{"formula": "Al₀.₂₅Ga₀.₇₅N/Si₃N₄ heterostructure formed on the polar surfaces of Al₀.₂₅Ga₀.₇₅N", "case": "N vacancy (charge -1; 4.0 Å into the amorphous Si3N4 from the interface at the N face (000-1) of Al0.25Ga0.75N; nearest its centre are Si at 1.3 Å, Si at 2.1 Å and N at 2.3 Å) in a stack", "xc": "PBEsol on HSE06 geometries", "remark": "atoms' shifts narrowly missed their lab check; one small model of the interface; a bond of the stack has broken", "initial-state contribution to the defect-induced N 1s binding-energy shift of an atom 3.1 Å from the defect's center [eV]": -0.50, "initial-state contribution to the defect-induced Si 2p binding-energy shift of an atom 3.2 Å from the defect's center [eV]": -0.47, "initial-state contribution to the defect-induced Si 2p binding-energy shift of an atom 3.3 Å from the defect's center [eV]": -0.49, "initial-state contribution to the defect-induced Si 2p binding-energy shift of an atom 3.4 Å from the defect's center [eV]": -0.28}